Simulation summary

HSE run on ScCo2 [P63/mmc], (10-10) surface, 8.2 Å film finished: work function = 3.50 eV
v2-sregTM run on cubic IrBa₂O₆ (110) [No. 225], 8.6-Å-thick slab finished: work function = 5.31 eV
optB86b-vdW run on α-USi₂ (100), 5.8-Å-thick slab finished: work function = 3.89 eV; vs measured: USi2 (phase not stated): work function 3 eV (thermionic emission)
GGA-PBEsol run on tetragonal TiSc₄As₅ (110) [No. 87], 11.9-Å-thick slab finished: work function = 3.88 eV
HSEsol run on orthorhombic Au₅Ta (010) [No. 38], 4.2-Å-thick slab finished: work function = 4.90 eV
r²SCAN run on hexagonal Zn₆Pd₃La₂ (101̄0) [No. 189], 13.2-Å-thick slab finished: work function = 3.56 eV
r²SCAN run on tetragonal CoRuZrSc (110) [No. 99], 6.7-Å-thick slab (remark: doubtful) finished: work function = 4.25 eV
LDA run on Au₅Pd₄, slab cut parallel to the (100) plane, ~8 Å thick ({110} of the parent cubic lattice), outermost Au replaced by Ag finished: work function = 5.08 eV
GGA-PBEsol run on trigonal IrLa₂ (101̄0) [No. 164], 10.9-Å-thick slab finished: work function = 2.60 eV
GGA-PBEsol run on MoCr [Fd-3m], (001) surface, 12.0 Å film (remark: doubtful) finished: work function = 3.89 eV
LDA run on tetragonal InPt₂U₂ (100) [No. 136], 11.1-Å-thick slab (remark: doubtful: the cells may differ in a second way, such as a distortion that only some of them made, so their differences needn't come from the stated change) finished: work function = 3.55 eV
GGA-PBEsol run on tetragonal WVSi₄ (101) [No. 123], 8.8-Å-thick slab finished: work function = 5.02 eV